When monoclinic ZrHfLa2O7 (space group Cm, #8) is calculated with HSE06 (remark: doubtful: it includes the strain energy of another functional's geometry), the formation energy referenced to the C2/m phases of La2Zr2O7 and La2Hf2O7 is -0.040 meV atom⁻¹.